Cu2MgSnTe4 (No. 82) was studied in r2SCAN+rVV10 shifted to the HSE06 gap, where its zero-frequency electronic refractive index equals 3.35, its clamped-ion dielectric permittivity ε(∞) equals 11.2, its refractive index n (λ = 589 nm) equals 2.74, its birefringence in the long-wavelength limit equals 0.081, its birefringence Δn at 589 nm equals 0.045 and its photon energy at which the direct absorption coefficient reaches 1 μm⁻¹ equals 0.82 eV. Ag2BiO3 (Pnn2) was studied in r2SCAN shifted to the HSE06 gap, where its zero-frequency electronic refractive index equals 2.73, its clamped-ion dielectric permittivity ε(∞) equals 7.47, its refractive index n (λ = 589 nm) equals 2.98, its birefringence in the long-wavelength limit equals 0.131, its birefringence Δn at 589 nm equals 0.743 and its photon energy at which the direct absorption coefficient reaches 1 μm⁻¹ equals 1.64 eV.